Calculated properties

According to HISS, a (100)-oriented slab of In₈Se (about 11 Å thick, with Fe for the outermost In) has a computed band gap of 0.0 eV.